Task: estimate the r2SCAN+U result for BaCr2O4 (barium chromium oxide) (Pmmn) (absolute temperature 300 K).
Answer: third-order force as a percentage of the second-order force for classical thermal displacements 14, 100 × τ_4ph⁻¹/τ_total⁻¹ for heat-carrying modes 4 and 100 × κC/(κP + κC) 3

Q: What does r2SCAN+rVV10 give for TlSbP2S6 (P2_1) (absolute temperature 300 K)?
A: The frequency at 50% cumulative lattice thermal conductivity is 20 cm^-1 and the frequency at 90% cumulative lattice thermal conductivity is 54 cm^-1.